First-principles data

crystal	symmetry	method	formation enthalpy [eV/atom]
MgCu2ZrTe4	I-42m	PET-OMat-S (machine-learned potential)	-0.44